BaSr2InO (barium strontium indium oxide) (#123) | SOGGA | c33: 74.09 GPa | c44: 28.37 GPa | VRH Poisson's ratio: 0.252 | longitudinal wave velocity of the polycrystalline aggregate: 3.738 km s⁻¹ | S-wave velocity of the polycrystalline material: 2.152 km s⁻¹ | Debye temperature ΘD from the average sound velocity: 232.7 K
Y2ZrAs3 (yttrium zirconium arsenide) (#139) | DFT-r2SCAN | c33: 229.2 GPa | c44: 48.14 GPa | VRH Poisson's ratio: 0.225 | longitudinal wave velocity of the polycrystalline aggregate: 5.499 km s⁻¹ | S-wave velocity of the polycrystalline material: 3.276 km s⁻¹ | Debye temperature ΘD from the average sound velocity: 379.6 K
intermetallic ScZrZn (#129) | DFT-HSE06 | c33: 109.7 GPa | c44: 77.69 GPa | VRH Poisson's ratio: 0.256 | longitudinal wave velocity of the polycrystalline aggregate: 5.253 km s⁻¹ | S-wave velocity of the polycrystalline material: 3.010 km s⁻¹ | Debye temperature ΘD from the average sound velocity: 361.8 K
Cs2ZnF4 (cesium zinc fluoride) (#139) | DFT-PBEsol | c33: 48.35 GPa | c44: 8.92 GPa | VRH Poisson's ratio: 0.310 | longitudinal wave velocity of the polycrystalline aggregate: 3.183 km s⁻¹ | S-wave velocity of the polycrystalline material: 1.669 km s⁻¹ | Debye temperature ΘD from the average sound velocity: 209.7 K
ordered AlAs0.25Sb0.75 (#156) | DFT (LDA) | c33: 124.5 GPa | c44: 24.94 GPa | VRH Poisson's ratio: 0.278 | Vickers hardness (empirical model): 4.715 GPa | longitudinal wave velocity of the polycrystalline aggregate: 4.895 km s⁻¹ | S-wave velocity of the polycrystalline material: 2.715 km s⁻¹
La2CoCuC (P4/mmm) | DFT-PBEsol | c33: 295.9 GPa | c44: 20.40 GPa | polarization-averaged intraband plasma energy: 3.913 eV | basal-plane Drude plasma energy ħω_p: 3.550 eV | unscreened plasma frequency along c: 4.552 eV | mean ρ0 × λ over crystal directions: 16.11 10⁻¹⁶ Ω m²
Ba3B2Hf3O12 (#189) | DFT-PBEsol | c33: 255.8 GPa | c44: 23.28 GPa | VRH Poisson's ratio: 0.345 | longitudinal wave velocity of the polycrystalline aggregate: 5.469 km s⁻¹ | S-wave velocity of the polycrystalline material: 2.659 km s⁻¹ | Debye temperature ΘD from the average sound velocity: 368.5 K
intermetallic BaCa2Bi2 (#164) | DFT-PBEsol | c33: 35.99 GPa | c44: 23.04 GPa | highest Γ-point phonon frequency of the simulation cell: 170.4 cm-1 | VRH Poisson's ratio: 0.269 | longitudinal wave velocity of the polycrystalline aggregate: 3.071 km s⁻¹ | S-wave velocity of the polycrystalline material: 1.727 km s⁻¹
Lu3Ni2Au (P4/mmm) | DFT-HSE06 | c33: 166.5 GPa | c44: 38.65 GPa | VRH Poisson's ratio: 0.313 | longitudinal wave velocity of the polycrystalline aggregate: 3.539 km s⁻¹ | S-wave velocity of the polycrystalline material: 1.846 km s⁻¹ | Debye temperature ΘD from the average sound velocity: 229.1 K
Ru3Al2Si (P4/mmm) | DFT-HSE06 | c33: 435.8 GPa | c44: 116.8 GPa | VRH Poisson's ratio: 0.271 | longitudinal wave velocity of the polycrystalline aggregate: 7.133 km s⁻¹ | S-wave velocity of the polycrystalline material: 4.000 km s⁻¹ | Debye temperature ΘD from the average sound velocity: 567.2 K
LaZrSi3 (lanthanum zirconium silicide) (#194) | DFT-PBEsol | c33: 180.2 GPa | c44: 65.37 GPa | VRH Poisson's ratio: 0.231 | longitudinal wave velocity of the polycrystalline aggregate: 6.224 km s⁻¹ | S-wave velocity of the polycrystalline material: 3.681 km s⁻¹ | Debye temperature ΘD from the average sound velocity: 443.5 K
Zr2NbC2N (#164) | DFT-PBEsol | c33: 483.0 GPa | c44: 210.2 GPa | polarization-averaged intraband plasma energy: 5.132 eV | basal-plane Drude plasma energy ħω_p: 5.570 eV | unscreened plasma frequency along c: 4.118 eV | mean ρ0 × λ over crystal directions: 13.15 10⁻¹⁶ Ω m²
Sc2ZrN3 (P-3m1) | DFT-PBEsol | c33: 449.8 GPa | c44: 177.1 GPa | polarization-averaged intraband plasma energy: 5.000 eV | basal-plane Drude plasma energy ħω_p: 5.506 eV | mean ρ0 × λ over crystal directions: 15.88 10⁻¹⁶ Ω m² | ρ0λ within the basal plane: 13.29 10⁻¹⁶ Ω m²
Ti2SSe2Te (#156) | rVV10 | c33: 44.26 GPa | c44: 7.59 GPa | VRH Poisson's ratio: 0.285
intermetallic RhNi2Mg3 (#123) | DFT-PBEsol | c33: 161.1 GPa | c44: 74.54 GPa | VRH Poisson's ratio: 0.299
LaAuAs (lanthanum gold arsenide) (#194) | DFT-HSE06 | c33: 113.2 GPa | c44: 47.69 GPa | VRH Poisson's ratio: 0.279 | longitudinal wave velocity of the polycrystalline aggregate: 4.001 km s⁻¹ | S-wave velocity of the polycrystalline material: 2.216 km s⁻¹ | Debye temperature ΘD from the average sound velocity: 255.6 K
Ge2In2S5 (#164) | rVV10 | c33: 40.99 GPa | c44: 13.39 GPa | VRH Poisson's ratio: 0.299
intermetallic LaY2In3 (#123) | vdW-DF3-opt1 | c33: 77.65 GPa | c44: 46.41 GPa | VRH Poisson's ratio: 0.322
GaAlPSb (#156) | DFT-PBEsol | c33: 139.8 GPa | c44: 28.67 GPa | VRH Poisson's ratio: 0.266 | Vickers hardness (empirical model): 5.555 GPa | longitudinal wave velocity of the polycrystalline aggregate: 5.193 km s⁻¹ | S-wave velocity of the polycrystalline material: 2.934 km s⁻¹
Hf2SSeTe2 (#156) | rVV10 | c33: 39.61 GPa | c44: 10.54 GPa | VRH Poisson's ratio: 0.246
ZrIr5P (P4/mmm) | DFT-PBEsol | c33: 496.9 GPa | c44: 132.0 GPa | VRH Poisson's ratio: 0.288 | longitudinal wave velocity of the polycrystalline aggregate: 5.334 km s⁻¹ | S-wave velocity of the polycrystalline material: 2.911 km s⁻¹ | Debye temperature ΘD from the average sound velocity: 393.5 K
Ba2CdWO6 (barium cadmium tungsten oxide) (#87) | DFT-PBEsol | c33: 215.2 GPa | c44: 27.77 GPa | VRH Poisson's ratio: 0.357 | longitudinal wave velocity of the polycrystalline aggregate: 4.936 km s⁻¹ | S-wave velocity of the polycrystalline material: 2.325 km s⁻¹ | Debye temperature ΘD from the average sound velocity: 320.0 K
HfTi2Te6 (hafnium titanium telluride) (#162) | HSE06+D3(BJ) | c33: 71.42 GPa | c44: 31.44 GPa | VRH Poisson's ratio: 0.189
intermetallic BaPt3Ag2 (#191) | DFT-PBEsol | c33: 252.2 GPa | c44: 49.04 GPa | VRH Poisson's ratio: 0.313 | longitudinal wave velocity of the polycrystalline aggregate: 3.973 km s⁻¹ | S-wave velocity of the polycrystalline material: 2.073 km s⁻¹ | Debye temperature ΘD from the average sound velocity: 256.0 K